Computed values

According to r2SCAN+rVV10, SrCaCo$_{4}$Ga$_{4}$ (space group F222) (1 + 1 superlattice) has an E$_{f}$ of -0.14 eV atom⁻¹. According to DFT-PBEsol, NdGa$_{2}$Sb (space group P4/mmm) has a lattice parameter a of 4.448 angstrom, a unit-cell edge length c of 4.371 angstrom, a ρ$_{calc}$ of 7.787 g/cc, a mean nearest-neighbor separation of 3.118 angstrom and a mean separation ⟨d⟩ between neodymium and its 12 closest neighbors of 3.127 angstrom.